Calculated properties

crystal  symmetry  system  method  remark  result  experiment
Ba4ZrSnHf2O12  #139  -  PBE  -  density 7.305 g/cm³; mean distance to the nearest neighbour 2.272 Å; lattice constant a 5.946 Å; lattice constant c 16.82 Å; mean distance from Zr to its 6 nearest neighbours 2.110 Å; mean distance from Sn to its 6 nearest neighbours 2.101 Å  -
Ge5Si3  P1  neutral Ge vacancy (site 10 of 10), 32-atom cell, Si-rich  RPBE  doubtful: it includes the strain energy of another functional's geometry  formation energy 2.1 eV  -
Sn2Si2GeC3  Cm  -  PBE  -  density of states within about 0.4 eV of the Fermi level 0.222 states/eV per atom; highest zone-centre vibration of the computed cell 940.0 cm⁻¹  -
Li2AgAl  F-43m  -  PBE  -  calculated band gap 0.0 eV  -
GaAl4As4Sb  #8  neutral V(Al) defect (site 2 of 4), supercell of 30 atoms  HSE06  -  calculated widest gap near the Fermi level 0.587 eV; calculated gap between filled and empty levels 0.000 eV; net spin moment of the cell 0.998 μB; largest spin moment on one atom 0.085 μB  -
HfZr2N3  #139  W(Hf) defect, 1 out of 5  PBE  -  density of states within about 0.4 eV of the Fermi level 0.330 states/eV per atom  -
ZnNiIn4O8  F-43m  -  PBEsol  -  volume 13 Å³ per atom  -
Pt2Si3  #194  (0001) surface, film 6.1 angstroms in thickness  r²SCAN  -  surface energy 1.3 J/m²  -
CdZn3O4  #156  Al(Zn) defect (site 1 of 3), 8.33% Al doping  PBE  -  lattice constant a 3.339 Å; lattice constant c 11.11 Å; mean distance from the doped site to its 4 nearest neighbours 1.829 Å; change in volume per atom -0.490 %  -
CsRb4Ca2As3  #139  (100) surface, film 8.2 angstroms in thickness  PBE  -  calculated band gap 0.0 eV  -
InGaTe2  #10  -  PBE  -  density of states within about 0.4 eV of the Fermi level 0.445 states/eV per atom  -
BaSrTe2O6  #6  -  r²SCAN  doubtful: it includes the strain energy of another functional's geometry  energy of mixing from BaTeO3 and SrTeO3 in the P21/m structure 7.676 meV/atom  -
GeSi9C4  #8  neutral V(C) defect (site 4 of 4), 42 atoms per supercell, pure elements as reference  PBEsol  -  formation energy -0.1 eV  -
C15 ZrCo2  -  W(Co) defect, 1 out of 16  WC  -  density of states within about 0.4 eV of the Fermi level 1.250 states/eV per atom  -
Ni2GeSi  #31  -  PBE  -  volume 13 Å³ per atom  -
Na2CO3  #2  -  HSE06@PBE  -  calculated widest gap near the Fermi level 5.669 eV; calculated gap between filled and empty levels 5.669 eV  -
CoPt  Pmma  (001) surface, 9.1 Å film  AM05  doubtful: it includes the strain energy of another functional's geometry  surface energy 2.3 J/m²  -
YSc3AlN5  #8  -  LDA  doubtful: the gap is so narrow that the bands may be inverted  mean electron effective mass 0.24 electron masses  -
Hf4AuZn  #12  (100) surface, film 11.4 angstroms in thickness  PBEsol  -  calculated band gap 0.0 eV  -
Hg2AsI  #160  (11-20) surface, film 9.0 angstroms in thickness  PBEsol  -  surface energy 0.1 J/m²  -
MgZnO2  #156  neutral V(Zn) defect, (0001) biaxial strain ε = -4.5%, 36-atom cell, relative to the pure elements  MACE-MPA-0 (machine-learned potential)  -  formation energy 4.2 eV  -
GeSi9C2  #1  neutral V(Si) defect (site 9 of 9), supercell of 24 atoms  r²SCAN  doubtful: the result may have an error that comes from the set-up or the analysis  mean outward shift of the defect site's first shell of neighbours 0.340 Å  -
Cs3KAg4O4  #44  -  PBEsol  -  energy of mixing from CsAgO and KAgO in the I4/mmm structure 12.79 meV/atom  -
NiPSe2S  -  sheet  optB86b-vdW  not the ground state  work function 5.2 eV  -
Ti2MnOs  Fm-3m  Co substituting for Mn, 1 in 8  PBE  -  lattice constant a 6.089 Å; mean distance from the doped site to its 8 nearest neighbours 2.651 Å; change in volume per atom -0.228 %  -
coloradoite (HgTe)  -  -  PBEsol+D3(BJ)-ATM  -  bulk modulus 47 GPa  bulk modulus 43 GPa (zincblende)
InB2N3  -  neutral V(N) defect in a sheet, supercell of 24 atoms  HSE06@PBE  -  calculated gap between filled and empty levels 1.629 eV; net spin moment of the cell 1 μB; largest spin moment on one atom 0.188 μB  -
NaBiS2  -  film with its surfaces parallel to the (11-20) planes, approx. thickness: 8 Å, orientation: {110} (parent cubic basis), substitution: Y for outermost Bi  HSE06  -  electron affinity 2.0 eV  -
nickeline (NiAs)  -  (11-20) surface, film 3.6 angstroms in thickness  MACE-MPA-0 (machine-learned potential)  -  surface energy 0.7 J/m²  -
HfMoSe3Te  #156  -  rev-vdW-DF2  -  density of states within about 0.4 eV of the Fermi level 0.444 states/eV per atom  -
W2SSe3  #12  two-dimensional (2D) nanosheet, number of layers: 2  HSE06@PBE  -  ionization potential 5.4 eV  -
Au3Ag  #12  (010) surface, film 4.3 angstroms in thickness  MACE-MPA-0 (machine-learned potential)  -  surface energy 0.9 J/m²  -